DFT results

With DFT (r2SCAN), we obtain for Nb3 O19 P3 Ti2 (P2/c) an electron polaron level depth (E_CBM − ε_pol) of 0.68 eV.
With r2SCAN+rVV10, we obtain for In2TiO5 (Cmcm) an electron polaron level depth (E_CBM − ε_pol) of 1.03 eV and an electron self-trapping energy of 0.29 eV.
With DFT (r2SCAN), we obtain for Bi1 O9 V3 (C222_1) an electron polaron level depth (E_CBM − ε_pol) of 1.58 eV, an electron self-trapping energy of 0.67 eV and an E_CBM − E_level for an electron self-trapped on vanadium of 1.58 eV.